First-principles data

## KCdSb (P4/nmm, No. 129)
PET-OMAD-S (machine-learned potential) results
enthalpy of formation: -0.40 eV atom⁻¹

## ZrTi4HfN6 (P3m1, No. 156)
DFT (PBEsol) results
enthalpy of formation: -1.88 eV atom⁻¹

## MgZn5O6 (P31m)
r2SCAN meta-GGA results
enthalpy of formation: -1.87 eV atom⁻¹

## NbCo2Pt (Fm-3m, No. 225)
SevenNet-0 (machine-learned potential) results
enthalpy of formation: -0.24 eV atom⁻¹

## MgZn7SSe7 (P3m1, No. 156)
PET-MAD-S 1.6 (machine-learned potential) results
enthalpy of formation: -0.95 eV atom⁻¹

## Hf2Sn3S10 (P-3m1, No. 164)
r2SCAN meta-GGA results
remark: doubtful: it includes the strain energy of another functional's geometry
enthalpy of formation: -1.04 eV atom⁻¹

## Rb4HI3 (Cmmm, No. 65)
r2SCAN meta-GGA results
enthalpy of formation: -1.41 eV atom⁻¹

## HfGeP (P4/nmm)
PET-MAD-S 1.6 (machine-learned potential) results
enthalpy of formation: -0.81 eV atom⁻¹

## TiAg5 (P4/mmm, No. 123)
DFT (PBEsol) results
enthalpy of formation: 0.02 eV atom⁻¹

## Nb2Mo2SSe7 (P3m1, No. 156)
rev-vdW-DF2 results
remark: doubtful: it includes the strain energy of another functional's geometry
enthalpy of formation: -0.80 eV atom⁻¹

## ZrSn2S6 (R-3, No. 148)
r2SCAN meta-GGA results
remark: doubtful: it includes the strain energy of another functional's geometry
enthalpy of formation: -0.87 eV atom⁻¹

## zinc rhodate spinel
DFT (PBEsol) results
enthalpy of formation: -0.97 eV atom⁻¹

## ordered K0.25Na1.75Se (P-43m, No. 215)
PET-OMAD-S (machine-learned potential) results
enthalpy of formation: -1.03 eV atom⁻¹

## Na2BeGeSeS3 (P1)
DFT (PBEsol) results
enthalpy of formation: -0.87 eV atom⁻¹

## MoRu3Si2 (P4/mmm, No. 123)
PET-OMAD-S (machine-learned potential) results
enthalpy of formation: -0.52 eV atom⁻¹

## CaInI3 (Cmcm, No. 63)
WC results
remark: doubtful: it includes the strain energy of another functional's geometry
enthalpy of formation: -1.30 eV atom⁻¹

## YAgO2 (P2/m)
r2SCAN meta-GGA results
enthalpy of formation: -2.39 eV atom⁻¹

## MgZn4STe4 (I-4)
r2SCAN meta-GGA results
enthalpy of formation: -0.71 eV atom⁻¹

## Sn3Ge3S3TeSe2 (Cm, No. 8)
LAK results
remark: doubtful: it includes the strain energy of another functional's geometry
enthalpy of formation: -0.22 eV atom⁻¹

## Co2AuCu (P4/mmm, No. 123)
r²SCAN-L results
enthalpy of formation: 0.21 eV atom⁻¹

## B7N5As2 (I-4m2, No. 119)
DFT (PBEsol) results
enthalpy of formation: -0.42 eV atom⁻¹

## ScHfMo4 (F-43m)
DFT (PBEsol) results
enthalpy of formation: -0.08 eV atom⁻¹

## CuIn2AsTe2 (I-4m2)
HSE06 hybrid DFT results
enthalpy of formation: -0.41 eV atom⁻¹

## Ag3VSSe3 (R3m, No. 160)
PET-OMAD-S+D3(BJ) (machine-learned potential) results
enthalpy of formation: -0.18 eV atom⁻¹